{"formula": "tetragonal Zr4NiGa", "sg": "P4/mcc", "case": "at 6 GPa", "xc": "r2SCAN meta-GGA", "cell volume per atom [A^3/atom]": 18.5}
{"formula": "antiperovskite Sr3GeO", "sg": "Pnma", "case": "+1.5% biaxial strain in the (001) plane", "xc": "r2SCAN meta-GGA", "maximum first-shell O–neighbour separation r_max [Å]": 2.606, "perpendicular strain ε⊥ along the (001) normal [%]": -0.919}
{"formula": "orthorhombic CSe2", "sg": "Cmce", "case": "at 3 GPa", "xc": "HSE06+D3(BJ)", "calculated minimum direct band gap [eV]": 2.100, "hole eff. mass (directional harmonic avg.) [m_e]": 0.446}
{"formula": "Cu2MnSiSSe3", "sg": "Cm", "xc": "r2SCAN meta-GGA", "lattice constant a [Å]": 7.860, "unit-cell parameter b [Å]": 7.882, "c-axis length [Å]": 6.623, "crystal density [g/cm3]": 4.788, "average nearest-neighbor distance ⟨dNN⟩ [Å]": 2.273, "lattice angle β of the conventional cell [degrees]": 125.9}